| crystal | symmetry | case | theory | remark | result | measured |
|---|---|---|---|---|---|---|
| pentatantalum trisilicide | Fmmm | Au at the Si position (Au_Si) (10-fold site), 1 of 12 replaced | PBEsol | - | substitutional energy 1.19 eV | - |
| MnCr2TiSe6 | R3 | - | PBEsol+DMFT | - | max. long-lived d moment (PM state) 4.608 Bohr magnetons; largest instantaneous d-shell magnetic moment 4.654 Bohr magnetons | - |
| WMo5Co7 | R3m | Ta at the W position (Ta_W), 1 of 4 replaced | r2SCAN | doubtful | substitutional energy -0.68 eV | - |
| (100)-oriented cadmium(II) telluride surface | Pbca | t_film = 7.8 Å | r2SCAN+rVV10 | - | calculated E_gap 1.37 eV | bulk CdTe (F-43m): band gap 1.4 eV (298 K, direct) |